trigonal In2Ga6Se7S (No. 156), (0001)-plane biaxial strain: +1%, cell clamped out of plane by rVV10 → E(ε) − E(0) 1.599 meV atom⁻¹, average in-plane stress (tensile positive) 0.934 GPa
tetragonal AgLiCdSiS4 (No. 82) by MACE-MPA-0 (machine-learned potential) → lowest Γ-point phonon frequency excluding acoustic modes (imaginary reported as negative) 45.38 cm^-1
monoclinic PbCdSn2Se4 (No. 10), -0.8% equibiaxial strain in (001) by PET-OMAD-S (machine-learned potential) → lowest Γ-point phonon frequency excluding acoustic modes (imaginary reported as negative) 33.11 cm^-1
tetragonal K3InI4 (No. 139) by GGA-PBEsol (remark: without LO-TO splitting) → ω_max(Γ) 112 cm^-1